Simulation summary

With MACE-MPA-0 (machine-learned potential), we obtain for Ba2Ni3P3 [Immm] a lowest Γ-point phonon frequency excluding acoustic modes (imaginary reported as negative) of 18.50 cm⁻¹.